| compound | space group | case | theory | computed bandgap energy [eV] |
|---|---|---|---|---|
| K4PtPd(11-20) surface | R-3m | 8.0 Å thick layer | HSE06@PBE | 1.06 |